crystal, symmetry, method, d ln μ/d ln V of the magnetic moment μ, bulk modulus B [GPa]
Ga3FeTa2, P63/mmc, DFT (r2SCAN), 1.26, 180
CoRu4Ir4, I4/mmm, DFT (r2SCAN), 2.88, 326
In4AuY5, P4/mmm, DFT (r2SCAN), -0.55, 65.6
Mg2Ag2AsO6, C2/m, DFT (r2SCAN), -4.20, 68.7
Al7Co2Fe2, C2/m, DFT (r2SCAN), 1.23, 135
Ca5Sr6Ba, C2/m, DFT (r2SCAN), 0.30, 13.6
dimanganese nitride, P42/mnm, DFT (r2SCAN), 0.73, 124
CrTeS4, P2/m, r2SCAN+rVV10, 0.34, 26.9